Simulation summary

[r2SCAN with HSE06's shift] glassy Zr0.73Hf0.27O0.82N0.79 (remark: a learned potential made the glass): theoretical Tauc gap energy ET = 3.099 eV, index of refraction at 633 nm = 2.558
[r2SCAN with HSE06's shift] glassy Te60Si18Ga16As6 (remark: a learned potential made the glass; this method failed a lab check: Tauc gap, between like materials): theoretical Tauc gap energy ET = 0.957 eV
[r2SCAN with HSE06's shift] glassy As49Ge21Te20S10 (remark: a learned potential made the glass; this method failed a lab check: Tauc gap, between like materials): theoretical Tauc gap energy ET = 0.742 eV
[r2SCAN with HSE06's shift] glassy HfO2-Al2O3-SiO2 (molar ratio 54.1:17.6:28.2) (remark: a learned potential made the glass): theoretical Tauc gap energy ET = 5.832 eV, index of refraction at 633 nm = 1.848